When NaLi₂As in Fm3̄m is calculated with vdW-DF-cx, the lowest optical phonon frequency at Γ (imaginary shown as negative) is 143.6 cm-1. When MoAl in P63/mmc is calculated with PBEsol, the lowest optical phonon frequency at Γ (imaginary shown as negative) is 99.89 cm-1.